## Ca4In2O (I41/amd)
LDA results
D(E) averaged from about 0.4 eV below to about 0.4 eV above EF: 0.339 states/eV per atom

## Au5Zn2Al2 (C2/m)
PBEsol results
frequency of the lowest Γ-point optical mode (negative values denote imaginary frequencies): 31.68 cm^-1

## Eu2H3Cl (P-3m1)
r²SCAN results
calculated max. energy gap near EF: 0.217 eV
calculated occupied-unoccupied gap: 0.217 eV

## Sc2MoO6 (P42/mnm)
HSE06 results
calculated electronic band gap: 3.2 eV

## Nb2W2Ge3Si5 (Pmm2), Bi at the Ge position (Bi_Ge) (site 2 of 3), 1 in 6
r²SCAN results
energy of substitution: 2.5 eV

## ecandrewsite (zinc metatitanate), Si at the Zn position (Si_Zn), 1 in 8
PBEsol results
remark: doubtful
energy of substitution: -0.2 eV

## Sr3PbTe4 (P4/mmm), (110) surface, 9.8 Å film
PBEsol results
calculated electronic band gap: 1.4 eV

## ZrCoNiZn (F-43m)
PET-OMat-S (machine-learned potential) results
cell volume per atom: 14 Å³ per atom

## HfCoSn (P-62c), neutral Co on the Hf site (Co_Hf), 36-atom cell, from the pure elements
SevenNet-0 (machine-learned potential) results
formation energy: 2.1 eV

## ZrPt2S6 (C2/m), nanosheet, 2 layers
r²SCAN+D3(BJ) results
cleaving energy: 0.4 J m-2

## CrRuIrGa (F-43m), (110) surface, 6.3 Å film
PET-OMat-S (machine-learned potential) results
remark: not the ground state
surface energy σ: 2.1 J m-2

## Ir2RhCo3 (P3m1), (11-20) surface, 3.9 Å film
HSE06 results
calculated electronic band gap: 0.0 eV